We ran r2SCAN meta-GGA on the (20-1) surface of Sr2V3O9 (space group Cc) (remark: may be polar) and found that its surface energy per unit area is 0.73 J/m^2.

When YRh3Si2(121) surface (space group Imma) is calculated with r2SCAN meta-GGA, the surface energy per unit area is 1.99 J/m^2.

When cubic Laves phase yttrium dialuminide(311) surface is calculated with r2SCAN meta-GGA, the surface energy per unit area is 1.40 J/m^2.

We ran r2SCAN meta-GGA on Ho2Ta2C3(001) surface (space group C2/m) and found that its surface energy per unit area is 1.94 J/m^2.

When orthorhombic magnesium germanium nitride(010) surface (space group Pna21) is calculated with r2SCAN meta-GGA, the surface energy per unit area is 1.87 J/m^2.

We ran r²SCAN+rVV10 on La3AlTe6(221) surface (space group Cmc21) and found that its surface energy per unit area is 0.51 J/m^2.

When CsCl-type HfRh(211) surface is calculated with r2SCAN meta-GGA, the surface energy per unit area is 1.76 J/m^2.

We ran r²SCAN+rVV10 on anticotunnite rubidium sulfide(210) surface and found that its surface energy per unit area is 0.37 J/m^2.

We ran r2SCAN meta-GGA on a (100)-oriented surface of Sr(NO3)2 (strontium nitrate) (space group Pa-3) and found that its surface energy per unit area is 0.28 J/m^2.

When TiWCu(103) surface (space group P4/nmm) is calculated with DFT (PBEsol), the surface energy per unit area is 2.65 J/m^2.

We ran r2SCAN meta-GGA on La2NiRhO6(010) surface (space group P21/c) (remark: may be polar) and found that its surface energy per unit area is 1.41 J/m^2.

When Ir3Si(101) surface (space group I4/mcm) is calculated with DFT (PBEsol), the surface energy per unit area is 2.64 J/m^2.

When ordered CdTe0.5Se0.5(01-18) surface (space group R3m) is calculated with r²SCAN+rVV10, the surface energy per unit area is 0.40 J/m^2.

We ran r2SCAN meta-GGA on Co2NiGe2(012) surface (space group Pmma) and found that its surface energy per unit area is 1.74 J/m^2.

When LaGaBiSb(150) surface (space group C2221) is calculated with r²SCAN+rVV10, the surface energy per unit area is 0.79 J/m^2.

When the (010) surface of orthorhombic Fe3B (space group Pnma) is calculated with r2SCAN meta-GGA, the surface energy per unit area is 2.83 J/m^2.